Computed values

1. GaIn₃As₂PSb [Pm, No. 6]: DFT-LDA volume 27.0 Å3/atom
2. TiGeO₄ [I-4m2, No. 119]: GGA-PBEsol volume 11.1 Å3/atom